Crystal  Space group  Functional  Result
LaAg₁₀Al₂  Fmmm, no. 69  r²SCAN  small-sphere absorption in water over the 400–700 nm range 25 μm²/μm³; small-sphere absorption in water over the 700–1350 nm range 3.0 μm²/μm³
Pd₈Ga  I4/mmm, no. 139  r²SCAN  ΔE_f -0.2 eV per atom
Rh₅PdPt₆  Immm, no. 71  r²SCAN  fractional change in magnetic moment per fractional change in volume 11.1; inverse volume compressibility 225 GPa
ordered Hf₀.₅Ti₀.₅Zn  Fm3̄m, no. 225  r²SCAN  plasma energy ħω_p 1.82 eV; v_F,rms 3.18 ×10⁵ m/s; bulk resistivity × electron mean free path 49.7 ×10⁻¹⁶ Ω m²
Pd₁₄PtBi  Amm2, no. 38  r²SCAN  plasma energy ħω_p 3.04 eV; v_F,rms 2.00 ×10⁵ m/s; bulk resistivity × electron mean free path 13.0 ×10⁻¹⁶ Ω m²; smallest principal plasma frequency 2.45 eV; largest principal plasma frequency 3.40 eV; resistivity–mean free path product along the best axis 10.6 ×10⁻¹⁶ Ω m²
NH₄H₂PO₄  P2₁2₁2₁, no. 19  r²SCAN+rVV10  average net Bader charge per N atom -1.22 e; average net Bader charge per H atom 0.57 e; average net Bader charge per P atom 3.87 e; average net Bader charge per O atom -1.51 e
PrAgSn  P6₃mc, no. 186  r²SCAN  small-sphere absorption in water over the 400–700 nm range 14 μm²/μm³; small-sphere absorption in water over the 700–1350 nm range 2.9 μm²/μm³
C13H8N2O5  Fdd2  r²SCAN+rVV10 shifted to the HSE06 gap  photon energy at which the direct absorption coefficient reaches 1 μm⁻¹ 3.60 eV; calculated E_onset − E_g 0.18 eV; photon energy at which the direct absorption coefficient reaches 10 μm⁻¹ 4.00 eV; 589 nm absorption coefficient due to k-conserving transitions 0.00 per μm; ideal solar cell efficiency for a 0.5 μm thick absorber with direct absorption only 0.8 %
KTaWO₆  Ima2, no. 46  r²SCAN  convex hull distance ΔE_hull 0.0 meV per atom; cohesive energy per atom 6.45 eV per atom; mass density 5.88 g/cm^3; heat of formation with spin-orbit effects included -2.680 eV per atom
BaSc2S4  Cmcm  r²SCAN shifted to the HSE06 gap  refractive index n_a at 589 nm 2.75; n (E ∥ b, λ = 589 nm) 2.68; refractive index at 589 nm for light polarized along c 2.78
Ba₄Nd₂Cd₃Se₁₀  Cmc2₁, no. 36  r²SCAN+rVV10  electron DOS effective mass 0.56 m0; effective density of states for electrons at T = 300 K 1e+19 cm⁻³; spacing of the two lowest CBs 0.00 eV; effective mass of holes 1.0 m0; hole DOS effective mass 1.5 m0; valence-band effective DOS at 300 K 4.5e+19 cm⁻³
C₈H₄MnO₄  P2/c, no. 13  r²SCAN+rVV10  shear modulus μ 13.0 GPa; Young's modulus 32.5 GPa; transverse contraction ratio 0.25; mass density 2.11 g/cm^3; inverse volume compressibility 18.3 GPa; universal anisotropy index A^U 4.0